Compound  Space group  System  Theory  Remark  Result
Ga₃AlBAs₅  R3m  -  DFT-r2SCAN  doubtful: the gap is so narrow that the bands may be inverted  hole mass (harmonic mean over directions) 0.131 m_e
rutile SnO2  P42/mnm  -  DFT-PBEsol  -  hole mass (harmonic mean over directions) 1.403 m_e
Pb₅Ge₃O₈  I4mm  -  mBJ  -  electron effective mass 0.39 electron masses
CH₄N₂O  P2₁2₁2  external pressure of 0.5 GPa  r2SCAN+D3(BJ)  -  electron effective mass 1.85 electron masses